Within RPBE on r2SCAN geometries, Ir migration by the vacancy mechanism in Ni2Al3 (P-3m1) (on Ni's site, paired with a vacancy of Ni) (remark: not checked against measurements; activation energies built on it missed their lab check) is found to have an Em in the (001) plane of 2.94 eV, an upper-bound activation energy for migration in three dimensions of 2.97 eV and a peak energy of the highest impurity–vacancy exchange step, measured from the most strongly bound impurity–vacancy pair of 2.97 eV.

Be diffusion by exchange with a vacancy in ZrN (Fm-3m, #225) (replacing zirconium, with a zirconium-site vacancy as its partner) was studied in optB86b-vdW on r2SCAN geometries (remark: not checked against measurements; activation energies built on it missed their lab check), where its barrier to long-range 3D migration equals 3.28 eV and its peak energy of the highest impurity–vacancy exchange step, measured from the most strongly bound impurity–vacancy pair equals 0.70 eV.

Be diffusion by exchange with a vacancy in MoC (P-6m2, #187) (replacing molybdenum, with a molybdenum-site vacancy as its partner) was studied in PBEsol on r2SCAN geometries (remark: not checked against measurements; activation energies built on it missed their lab check), where its Em in the (001) plane equals 2.54 eV, its upper-bound activation energy for migration in three dimensions equals 3.29 eV and its peak energy of the highest impurity–vacancy exchange step, measured from the most strongly bound impurity–vacancy pair equals 0.26 eV.

Diffusion of interstitial Li in NbN (P-6m2, #187) was studied in optB86b-vdW on r2SCAN geometries (remark: not checked against measurements), where its barrier to long-range 3D migration equals 4.89 eV and its transition-state solution energy of Li, highest saddle, vs. elemental bulk Li equals 7.51 eV.

diffusion of the Si self-interstitial along the coincidence interface of C54 TiSi2(001) with N-terminated wurtzite AlN(000-1) (matched at 4:9 surface cells, rotated by 0.1°, AlN strained by 2.5% and 1.9%, with a the shortest axis and c the longest) was studied in RPBE (remark: the same calculation in r2SCAN missed its lab check; an idealized interface), where its [110] migration barrier equals 1.46 eV, its Em (in-plane, ⊥ [110]) equals 1.46 eV, its minimum migration barrier over directions, relative to the bulk value equals 1.38 eV and its migration barrier in the easiest direction minus the bulk's, plus the segregation energy equals -1.41 eV.

Ga migration by the vacancy mechanism in WSi2 (I4/mmm) (on Si's site, paired with a vacancy of Si) was studied in optB86b-vdW on r2SCAN geometries (remark: not checked against measurements; activation energies built on it missed their lab check), where its Em in the (001) plane equals 0.63 eV, its upper-bound activation energy for migration in three dimensions equals 1.18 eV and its peak energy of the highest impurity–vacancy exchange step, measured from the most strongly bound impurity–vacancy pair equals 0.38 eV.

Within PBEsol, diffusion of the pair of substitutional Mg and a vacancy on Si sites along the (011) twin boundary in MnP-type NiSi (remark: not checked against measurements) is found to have a [100] migration barrier of 1.67 eV, a [01-1] migration barrier of 1.67 eV, a minimum migration barrier over directions, relative to the bulk value of 0.26 eV and a migration barrier in the easiest direction minus the bulk's, plus the segregation energy of -0.16 eV.

Within PBEsol on r2SCAN geometries, In diffusion by exchange with a vacancy in NiSi2 (Fm-3m, #225) (replacing silicon, with a silicon-site vacancy as its partner) (remark: not checked against measurements; an upper bound; activation energies built on it missed their lab check) is found to have a barrier to long-range 3D migration of 1.25 eV and a peak energy of the highest impurity–vacancy exchange step, measured from the most strongly bound impurity–vacancy pair of 0.48 eV.

Au diffusion by exchange with a vacancy in AlRh (Pm-3m, #221) (replacing aluminum, with an aluminum-site vacancy as its partner) was studied in RPBE on r2SCAN geometries (remark: not checked against measurements; activation energies built on it missed their lab check), where its barrier to long-range 3D migration equals 2.33 eV and its peak energy of the highest impurity–vacancy exchange step, measured from the most strongly bound impurity–vacancy pair equals 2.33 eV.

Within RPBE, diffusion of the pair of substitutional P and a vacancy on Cu sites along the Σ5 (310)[001] symmetric tilt grain boundary in θ-CuAl2 (remark: not checked against measurements; a lower path may exist) is found to have a [001] migration barrier of 1.02 eV.

V migration by the vacancy mechanism in RhSi (Pnma) (on Rh's site, paired with a vacancy of Rh, axes b < a < c) was studied in PBEsol on r2SCAN geometries (remark: not checked against measurements; an upper bound; activation energies built on it missed their lab check), where its migration barrier Em (∥ [010]) equals 2.96 eV, its upper bound on the migration barrier within the (001) plane equals 3.03 eV, its upper-bound activation energy for migration in three dimensions equals 3.59 eV and its peak energy of the highest impurity–vacancy exchange step, measured from the most strongly bound impurity–vacancy pair equals 2.09 eV.

Fe diffusion by exchange with a vacancy in Re (P63/mmc, #194) (replacing rhenium, with a rhenium-site vacancy as its partner) was studied in optB86b-vdW on r2SCAN geometries (remark: not checked against measurements), where its barrier to long-range 3D migration equals 1.63 eV, its peak energy of the highest impurity–vacancy exchange step, measured from the most strongly bound impurity–vacancy pair equals 1.63 eV and its vacancy–solute binding energy, positive for attraction equals 0.04 eV.

Within PBEsol, interstitial diffusion of B along the (011) twin boundary of the C54 phase of TiSi2 (lattice parameters labelled so that a < b < c) (remark: not checked against measurements) is found to have a [100] migration barrier of 1.72 eV, a [01-1] migration barrier of 1.46 eV, a minimum migration barrier over directions, relative to the bulk value of -0.29 eV and a migration barrier in the easiest direction minus the bulk's, plus the segregation energy of -0.40 eV.

Within PBEsol, diffusion of interstitial O in ZnTe (path: the lowest for long-range travel, charge 0) (remark: not checked against measurements) is found to have an activation energy for migration of 0.68 eV, a ΔVm (> 0 if the migration barrier rises under compression) of -0.1 Å³, a rate of change of the diffusion barrier with equibiaxial tensile strain in the (001) plane, lowest value over orientations of -17 meV/%, a biaxial strain sensitivity of the activation energy for migration, (001) plane, tension positive, signed maximum over orientations of 34 meV/%, a lower limit over orientations of the slope of hopping barrier versus tensile strain, uniaxial loading along [110] of -8 meV/% and a (∂Em/∂ε)_max over orientations, uniaxial stress along [110], tension positive of 20 meV/%.

Diffusion of interstitial Co in MgO (path: the lowest for long-range travel, charge +1) was studied in r²SCAN (remark: not checked against measurements), where its activation energy for migration equals 0.30 eV.

Within PBEsol on r2SCAN geometries, Bi diffusion by exchange with a vacancy in Ni3Si (Pm-3m, #221) (initial configuration Bi on Ni site plus V(Ni), ground-state pair has Bi shifted to the Si site) (remark: not checked against measurements; an upper bound; activation energies built on it missed their lab check) is found to have a barrier to long-range 3D migration of 2.34 eV and a peak energy of the highest impurity–vacancy exchange step, measured from the most strongly bound impurity–vacancy pair of 1.36 eV.

Pt diffusion by exchange with a vacancy in Mo2C (Pbcn, #60) (Mo-site substitution plus Mo vacancy, a < c < b cell convention) was studied in r²SCAN (remark: not checked against measurements; activation energies built on it missed their lab check), where its migration barrier Em (∥ [001]) equals 2.77 eV, its upper bound on the migration barrier within the (010) plane equals 2.79 eV, its upper-bound activation energy for migration in three dimensions equals 2.96 eV and its peak energy of the highest impurity–vacancy exchange step, measured from the most strongly bound impurity–vacancy pair equals 2.16 eV.

In migration by the vacancy mechanism in Os (P63/mmc) (on Os's site, paired with a vacancy of Os) was studied in r²SCAN (remark: not checked against measurements), where its Em in the (001) plane equals 3.33 eV, its upper-bound activation energy for migration in three dimensions equals 3.49 eV, its peak energy of the highest impurity–vacancy exchange step, measured from the most strongly bound impurity–vacancy pair equals 1.15 eV and its vacancy–solute binding energy, positive for attraction equals 0.78 eV.

Within HSE06 on r2SCAN geometries, Ni diffusion by exchange with a vacancy in TaB2 (P6/mmm, #191) (replacing tantalum, with a tantalum-site vacancy as its partner) (remark: not checked against measurements; a hybrid on so coarse a k-mesh is unreliable in a metal; activation energies built on it missed their lab check) is found to have an Em in the (001) plane of 5.10 eV and a peak energy of the highest impurity–vacancy exchange step, measured from the most strongly bound impurity–vacancy pair of 5.10 eV.

Within HSE06 on r2SCAN geometries, diffusion of interstitial Co in TaN (P-62m, #189) (remark: not checked against measurements; a hybrid on so coarse a k-mesh is unreliable in a metal) is found to have a migration barrier Em (∥ [001]) of 1.79 eV.

Within PBEsol, diffusion of the interstitial C in bulk RuAl (remark: the same calculation in r2SCAN missed its lab check) is found to have a diffusion barrier of 1.73 eV.

Within r²SCAN, Sn migration by the interstitial mechanism in zinc-blende AlAs (F-43m) (path: the lowest for long-range travel, charge +2) (remark: not checked against measurements) is found to have an activation energy for migration of 0.95 eV.

Within r²SCAN, Ag diffusion by exchange with a vacancy in Al3Ru2 (I4/mmm, #139) (replacing aluminum, with an aluminum-site vacancy as its partner) (remark: not checked against measurements; an upper bound; activation energies built on it missed their lab check) is found to have an Em in the (001) plane of 1.13 eV, an upper-bound activation energy for migration in three dimensions of 2.73 eV and a peak energy of the highest impurity–vacancy exchange step, measured from the most strongly bound impurity–vacancy pair of 0.16 eV.

V(O)-mediated N(O) diffusion in zircon-type ZrSiO4 (path: the lowest for long-range travel, charge -1) was studied in r²SCAN (remark: not checked against measurements), where its activation energy for migration equals 3.73 eV.